Simulation summary

Q: What does optB88-vdW give for the Nb-V-Mo compound Nb2V3Mo2 in R-3m?
A: The density of electronic states g(E) within roughly 0.2 eV on either side of the Fermi level is 1.174 states/eV per atom.

Q: What does r²SCAN+rVV10 give for a (1 0 0)-oriented CaCo2SiP surface in I4mm (slab thickness = 5.7 Å)?
A: The density of electronic states g(E) within roughly 0.2 eV on either side of the Fermi level is 0.652 states/eV per atom.

Task: estimate the HISS result for the (001) surface of Pd5Ag2 in C2/c (10.7 Å film).
Answer: density of electronic states g(E) within roughly 0.2 eV on either side of the Fermi level 0.702 states/eV per atom

Task: estimate the DFT-LDA result for a (0 1 0)-oriented Ti3C2O surface in C2/m (slab thickness = 13.6 Å).
Answer: density of electronic states g(E) within roughly 0.2 eV on either side of the Fermi level 0.423 states/eV per atom

Q: What does HSE06 hybrid DFT give for a (1 1 0) slab of Ta-W-Mo compound Ta5WMo4 in P4/mmm (slab thickness = 9.0 Å) (remark: doubtful)?
A: The density of electronic states g(E) within roughly 0.2 eV on either side of the Fermi level is 0.523 states/eV per atom.

Task: estimate the optPBE-vdW result for a (100)-oriented film of potassium palladium sulfide K2PdS2 (approximately 9 Å thick, with Na on the outermost K sites).
Answer: density of electronic states g(E) within roughly 0.2 eV on either side of the Fermi level 0.187 states/eV per atom

Q: What does AM05 give for LaRhAsO in P4/nmm?
A: The density of electronic states g(E) within roughly 0.2 eV on either side of the Fermi level is 0.582 states/eV per atom.

Task: estimate the r2SCAN meta-GGA result for a (10-10) slab of iron aluminum germanide FeAl6Ge2 in P-62m (slab thickness = 11.7 Å).
Answer: density of electronic states g(E) within roughly 0.2 eV on either side of the Fermi level 0.231 states/eV per atom

Task: estimate the r2SCAN meta-GGA result for a (0 0 1) slab of copper rhodium selenide Cu2RhSe4 in P2/m (slab thickness = 17.1 Å).
Answer: density of electronic states g(E) within roughly 0.2 eV on either side of the Fermi level 0.400 states/eV per atom

Task: estimate the r2SCAN meta-GGA result for a (0001) slab of Mg-Ag compound MgAg3 in P63/mmc (slab thickness = 4.7 Å).
Answer: density of electronic states g(E) within roughly 0.2 eV on either side of the Fermi level 0.336 states/eV per atom

Task: estimate the DFT (PBEsol) result for a (0 1 0)-oriented orthorhombic MnCoGe surface (slab thickness = 5.6 Å) (remark: doubtful).
Answer: density of electronic states g(E) within roughly 0.2 eV on either side of the Fermi level 0.844 states/eV per atom and spin polarisation near the Fermi level -26.06 %

Q: What does DFT (PBEsol) give for the (001) surface of YbVO3 in Pnma (10.3 Å film) (remark: doubtful)?
A: The density of electronic states g(E) within roughly 0.2 eV on either side of the Fermi level is 0.925 states/eV per atom.

Q: What does DFT (PBEsol) give for the (11-20) surface of Hf2TaC2N in P3m1 (9.6 Å film)?
A: The density of electronic states g(E) within roughly 0.2 eV on either side of the Fermi level is 0.351 states/eV per atom.

Task: estimate the DFT-LDA result for the Ta-Mo compound TaMo2 in P4/mmm.
Answer: density of electronic states g(E) within roughly 0.2 eV on either side of the Fermi level 0.481 states/eV per atom

Q: What does r2SCAN meta-GGA give for a (11-20) slab of Pt-Cu compound PtCu6 in R-3 (slab thickness = 10.2 Å)?
A: The density of electronic states g(E) within roughly 0.2 eV on either side of the Fermi level is 0.352 states/eV per atom.

Q: What does r2SCAN meta-GGA give for a (1 1 0) slab of V-Fe-Al compound V4Fe5Al in P4/mmm (slab thickness = 6.0 Å) (remark: doubtful)?
A: The density of electronic states g(E) within roughly 0.2 eV on either side of the Fermi level is 0.809 states/eV per atom, the spin polarisation near the Fermi level is -24.34 % and the maximum atom-resolved spin moment is 2.661 μB.

Q: What does r2SCAN meta-GGA give for the Ca-Pd-Au-Ag compound Ca4PdAu2Ag in R-3m?
A: The density of electronic states g(E) within roughly 0.2 eV on either side of the Fermi level is 0.620 states/eV per atom.

Q: What does HSE06 hybrid DFT give for the (110) surface of MnAu2Zn in Fm-3m (8.9 Å film)?
A: The density of electronic states g(E) within roughly 0.2 eV on either side of the Fermi level is 0.281 states/eV per atom and the maximum atom-resolved spin moment is 4.634 μB.

Task: estimate the DFT (PBEsol) result for the (10-11) surface of Sc4S in R-3m (5.8 Å film) (remark: doubtful: the cells may differ in a second way, such as a distortion that only some of them made, so their differences needn't come from the stated change).
Answer: density of electronic states g(E) within roughly 0.2 eV on either side of the Fermi level 1.367 states/eV per atom

Q: What does DFT (PBEsol) give for a (0 1 0) slab of titanium platinum germanide TiPtGe2 in Pmc21 (slab thickness = 19.3 Å)?
A: The density of electronic states g(E) within roughly 0.2 eV on either side of the Fermi level is 0.665 states/eV per atom.

Q: What does DFT-LDA give for the Zr-Cr-Zn compound Zr2CrZn in P4/mmm?
A: The density of electronic states g(E) within roughly 0.2 eV on either side of the Fermi level is 1.099 states/eV per atom and the average band velocity magnitude at E_F is 2.858 10⁵ m/s.

Task: estimate the HSE06 hybrid DFT result for the Au-Ag compound Au5Ag in Cmmm.
Answer: density of electronic states g(E) within roughly 0.2 eV on either side of the Fermi level 0.246 states/eV per atom

Task: estimate the HISS result for the (11-20) surface of In2Ga2STe3 in R3m (10.4 Å film).
Answer: density of electronic states g(E) within roughly 0.2 eV on either side of the Fermi level 0.164 states/eV per atom

Q: What does DFT (PBEsol) give for the (110) surface of Ag2Cu7 in I4/mmm (3.9 Å film) (remark: doubtful)?
A: The density of electronic states g(E) within roughly 0.2 eV on either side of the Fermi level is 0.326 states/eV per atom.

Q: What does HSEsol give for the scandium gallium nitride Sc6Ga2N in Fm-3m?
A: The density of electronic states g(E) within roughly 0.2 eV on either side of the Fermi level is 0.755 states/eV per atom.

Q: What does r2SCAN meta-GGA give for a (0 1 0) slab of Hf-Pt-Pd compound HfPt3Pd4 in Immm (slab thickness = 9.9 Å)?
A: The density of electronic states g(E) within roughly 0.2 eV on either side of the Fermi level is 0.758 states/eV per atom.

Task: estimate the r²SCAN+rVV10 result for a (1 0 0) slab of Pt-Ni compound PtNi3 in I4/mmm (slab thickness = 7.2 Å).
Answer: density of electronic states g(E) within roughly 0.2 eV on either side of the Fermi level 1.153 states/eV per atom, spin polarisation near the Fermi level -74.21 % and maximum atom-resolved spin moment 1.028 μB

Task: estimate the r2SCAN meta-GGA result for a (10-11)-oriented rhombohedral polonium surface (slab thickness = 13.1 Å).
Answer: density of electronic states g(E) within roughly 0.2 eV on either side of the Fermi level 0.530 states/eV per atom

Task: estimate the rVV10 result for Hf2VTe6 in C2/m.
Answer: density of electronic states g(E) within roughly 0.2 eV on either side of the Fermi level 0.553 states/eV per atom, spin polarisation near the Fermi level 61.04 % and maximum atom-resolved spin moment 1.655 μB

Q: What does DFT-LDA give for the Ba-Rh-Zn compound BaRh2Zn2 in I4/mmm?
A: The density of electronic states g(E) within roughly 0.2 eV on either side of the Fermi level is 0.433 states/eV per atom.

Q: What does r2SCAN meta-GGA give for a (010)-oriented film of Ta-Al compound Ta3Al (thickness: approx. 10 Å, indexing: ordered cell)?
A: The density of electronic states g(E) within roughly 0.2 eV on either side of the Fermi level is 0.809 states/eV per atom.

Q: What does DFT-LDA give for PtSi (platinum silicide) in I4/mcm?
A: The density of electronic states g(E) within roughly 0.2 eV on either side of the Fermi level is 0.183 states/eV per atom.